{"compound": "hexagonal diamond silicon", "system": "(10-10) surface plane, H-terminated 13.3 Å slab", "method": "HSEsol", "EA [eV]": 3.6}
{"compound": "ordered ZnS0.5Se0.5", "space_group": "P3m1", "system": "(11-20) surface plane, 9.9-Å-thick slab", "method": "HSE06+D3(BJ)-ATM", "EA [eV]": 3.4}